Simulation summary

When the reaction Al(Me-amd)I2* → AlI2* + Me-amd* on Al/Cu-terminated θ-CuAl2(101) (Me-amd: N,N'-dimethylacetamidinate) is calculated with harmonic transition-state theory on RPBE//rev-vdW-DF2 (remark: a lower minimum than the products' lies just after the saddle), the base-10 logarithm of the per-site reverse rate constant in s⁻¹ at 300 °C and unit coverages is 10.9.